Calculated properties

Within SCAN+rVV10, Li2MgF4 (Cmmm, orthorhombic) is found to have an atomic volume of 9.7 Å³ per atom. Within DFT-PBEsol, Zr3AlN (Cmcm, orthorhombic) (+3% [001] uniaxial strain) is found to have a density of states within about 0.2 eV of the Fermi energy of 0.626 states/eV per atom, an elastic strain energy of 9.451 meV atom⁻¹ and an applied uniaxial stress (σ > 0 for tension) of 5.935 GPa. Within AM05, Cd5Zn2Se7 (R3m, rhombohedral) (+1.5% biaxial strain parallel to (0001)) is found to have a calculated direct gap E_g,dir of 0.697 eV. NbFe2Co8 (C2/m, monoclinic) (shear strain of +1.8% between the [010] and [100] directions) was studied in DFT-HSE06, where its density of states within about 0.4 eV of the Fermi energy equals 0.380 states/eV per atom, its spin polarisation near the Fermi level equals -35.42 % and its largest local magnetic moment (spin contribution) equals 3.200 μ_B. Within DFT-r2SCAN, ordered TiGe0.5Si0.5O4 (I-4, tetragonal) (remark: doubtful) is found to have an electron effective mass m* of 3.65 m0. BaHfPd2Sb2 (P-3m1, trigonal) was studied in DFT-r2SCAN, where its crystal density equals 8.650 g/cc, its nearest-neighbor distance averaged over all atoms equals 2.880 Å, its cell length a equals 4.550 Å, its lattice parameter c equals 8.268 Å and its ⟨d⟩ from the Hf site to its 12 NNs equals 3.023 Å. In experiments on BaS (rock salt, Fm-3m), the band gap is 3.78 eV (indirect). BaS (barium monosulfide) (P63mc, hexagonal) was studied in DFT-PBEsol, where its calculated E_gap equals 2.63 eV. Fe8Co3Pt2Ni3 (Amm2, orthorhombic) (+1.6% biaxial strain parallel to (100)) was studied in DFT-r2SCAN, where its net magnetization equals 1.94 μB/atom. Within MACE-MPA-0 (machine-learned potential), ZrW2TaC4 (C2/m, monoclinic) is found to have an atomic volume of 11.3 Å³ per atom. Within PBEsol+SOC, CoAu7Si2 (I4/mmm, tetragonal) is found to have a largest local magnetic moment (spin contribution) of 1.894 μ_B and a maximum on-site orbital magnetic moment (absolute value) of 0.143 μ_B. Ni2AgSn2 (P3m1, trigonal) was studied in DFT-PBEsol, where its calculated E_gap equals 0.00 eV. Within DFT-PBEsol, Fe3Co2Ni7 (C2, monoclinic) is found to have an atomic volume of 10.6 Å³ per atom. Within DFT-HSE06, PuAs (Fm-3m) is found to have a calculated E_gap of 0.00 eV. Within r2SCAN+D3(BJ), ordered WSTe0.75Se0.25 (Cm, monoclinic) (-0.8% [010] uniaxial strain) is found to have a cell length a of 27.11 Å, a cell length b of 3.282 Å, a lattice parameter c of 5.734 Å, a crystal density of 8.827 g/cc, a nearest-neighbor distance averaged over all atoms of 2.518 Å and a minimum first-shell coordination distance d_min of W of 2.433 Å. Within PET-OMat-S (machine-learned potential), HfPbO4 (Cmmm, orthorhombic) is found to have an atomic volume of 13.7 Å³ per atom. Within rev-vdW-DF2, Hf3TiSe8 (R-3m) is found to have a density of states within about 0.4 eV of the Fermi energy of 0.199 states/eV per atom, a G_Hill of 15.91 GPa, an E_VRH of 41.04 GPa, an elastic tensor component C11 of 108.0 GPa, an elastic tensor component C12 of 22.86 GPa and an elastic tensor component C13 of 9.58 GPa. Within DFT-HSE06, Zr3GeAs (Cmcm, orthorhombic) is found to have a formation enthalpy of -0.91 eV atom⁻¹. V7Sn (I4/mmm, tetragonal) was studied in MS1, where its density of states within about 0.2 eV of the Fermi energy equals 1.220 states/eV per atom. Within SevenNet-0 (machine-learned potential), Ti3Ni5Al2 (P4/mmm, tetragonal) is found to have a bulk modulus B of 153 GPa. Within HSE06+D3(BJ), S (elemental sulfur) (P21/c, monoclinic) (-1.2% biaxial strain parallel to (100)) is found to have a calculated direct gap E_g,dir of 3.367 eV. Within DFT-r2SCAN, FePt2Ni (P4/mmm) (+0.75% biaxial strain in the (001) plane) is found to have a net magnetization of 1.29 μB/atom. RuNi3Ge2Si2 (Amm2, orthorhombic) was studied in DFT-r2SCAN, where its cell length a equals 3.075 Å, its cell length b equals 6.732 Å, its lattice parameter c equals 9.719 Å, its crystal density equals 7.900 g/cc, its nearest-neighbor distance averaged over all atoms equals 2.366 Å and its minimum first-shell coordination distance d_min of Ge equals 2.375 Å. Sn2PtTe6 (P-3m1, trigonal) (-2.4% biaxial strain parallel to (10-10)) was studied in DFT (LDA), where its density of states within about 0.2 eV of the Fermi energy equals 0.435 states/eV per atom. CTe2 (P42/mnm) was studied in r2SCAN+D3(BJ), where its direction-averaged hole mass m_h (harmonic mean) equals 0.522 m0. Within DFT-PBEsol, CoPt12Ni3 (P4/mmm, tetragonal) is found to have a formation enthalpy of -0.07 eV atom⁻¹. Within WC, RaCaScBiO6 (F-43m) (remark: doubtful) is found to have a direction-averaged hole mass m_h (harmonic mean) of 1.203 m0. BaSbAs (P21/m, monoclinic) (+0.5% [001] uniaxial strain) was studied in DFT-r2SCAN (remark: doubtful), where its density of states within about 0.2 eV of the Fermi energy equals 0.292 states/eV per atom. Al5As4Sb (I-4) was studied in PBEsol+D3 (remark: doubtful: it includes the strain energy of another functional's geometry), where its formation enthalpy equals -0.37 eV atom⁻¹. HfLi4Zn (F-43m, cubic) was studied in DFT-HSE06, where its density of states within about 0.2 eV of the Fermi energy equals 0.246 states/eV per atom. Within DFT-PBEsol, Fe7Mn (Pmmm) is found to have a density of states within about 0.2 eV of the Fermi energy of 1.003 states/eV per atom, a spin polarisation near the Fermi level of 43.03 %, a G_Hill of 110.2 GPa, an E_VRH of 285.4 GPa, a largest local magnetic moment (spin contribution) of 2.281 μ_B and a Poisson's ratio (Voigt–Reuss–Hill average) of 0.295. NiAl2Cu3 (Pmmm, orthorhombic) was studied in HSEsol, where its density of states within about 0.2 eV of the Fermi energy equals 0.224 states/eV per atom. Ag2Au6GaSb (C2, monoclinic) was studied in PET-OMAD-S (machine-learned potential), where its atomic volume equals 17.5 Å³ per atom.